Computed values

Calculations on the (110) surface plane of Cu5Au4Ni (P4/mmm) (thickness t = 8.2 Å) with DFT-HSE06 (remark: doubtful) yield a DOS within ~0.2 eV of EF of 0.236 states/eV per atom.

With MACE-MPA-0 (machine-learned potential), we obtain for the (010) surface of NiPS (P21/c) (8.2 Å film) a γ_surf of 0.5 J/m2.

Calculations on LiH3NI (P21) with HSE06+D3 yield a unit cell dimension a of 4.498 angstrom, a cell parameter along the b axis of 5.966 angstrom and a cell length c of 7.434 angstrom.

Calculations on a substitutional Mn impurity at the Cr site (Mn_{Cr}) (site 1 of 3) in Ti2HfCr3N6 (P3m1) (sublattice concentration 1/12) with DFT-HSE06 (remark: doubtful: the cell isn't fully relaxed) yield a DOS within ~0.4 eV of EF of 0.174 states/eV per atom, a DOS spin polarization near EF of -11.51 %, a total spin magnetic moment of the cell of 33.44 μB and a maximum atom-resolved spin moment of 4.184 μB.

With DFT-r2SCAN, we obtain for CaAuInGa (C2/m) (remark: doubtful: it includes the strain energy of another functional's geometry) an E_form of -0.6 eV/atom.

Calculations on a neutral In antisite on the As site (In_{As}) (site 2 of 3) in ordered In0.2Al0.8As0.6Sb0.4 (Cm) (periodic cell with 30 atoms) with DFT-HSE06 yield a calculated electronic gap between occupied and empty levels of 0.000 eV.

Calculations on the (110) surface of Ti4CO (I41md) (7.4 Å film) with DFT-r2SCAN yield a γ_surf of 2.8 J/m2.

With DFT-r2SCAN, we obtain for Mn2HfMg3N6 (C2/m) (remark: not the ground state) a hole effective mass mh* harmonically averaged over directions of 0.854 m_0, a GH of 157.6 GPa, an aggregate Young's modulus Y (VRH) of 377.7 GPa, a maximum atom-resolved spin moment of 2.938 μB, a VRH Poisson's ratio of 0.199 and a longitudinal acoustic velocity (polycrystalline average) of 8.161 km s⁻¹.

With DFT-HSE06, we obtain for ZrCoC (P-62m) a DOS within ~0.2 eV of EF of 0.226 states/eV per atom, a DOS spin polarization near EF of 23.79 % and a maximum atom-resolved spin moment of 1.646 μB.

Calculations on a substitutional Ga impurity at the W site (Ga_{W}) (next to 6 Se) in W3NbS2Se6 (Imm2) (sublattice concentration 1/6) with optB88-vdW (remark: doubtful: it includes the strain energy of another functional's geometry) yield a substitution energy of 3.3 eV.

With BEEF-vdW, we obtain for a substitutional Al impurity at the Pb site (Al_{Pb}) in PbGeI4 (C2/m) (x_Al = 16.7%) a calculated largest spacing between adjacent energy levels near the Fermi level of 1.347 eV and a calculated electronic gap between occupied and empty levels of 0.255 eV.

Calculations on BaTlO6I (P312) with MN15 yield a calculated largest spacing between adjacent energy levels near the Fermi level of 5.022 eV and a calculated electronic gap between occupied and empty levels of 5.022 eV.

With optPBE-vdW, we obtain for Ti12Fe3Co (C2/m) a DOS within ~0.4 eV of EF of 1.142 states/eV per atom.

Calculations on scandium aluminate (P21/m) with DFT-HSE06 yield a calculated bandgap of 6.8 eV.

Calculations on the (110) surface of HfTi2C2N (I4mm) (4.4 Å film) with optB88-vdW yield a vacuum work function of 3.4 eV.

With DFT-PBEsol, we obtain for the (10-10) surface of Ca2Ag (P-62m) (14.1 Å film) a γ_surf of 0.6 J/m2.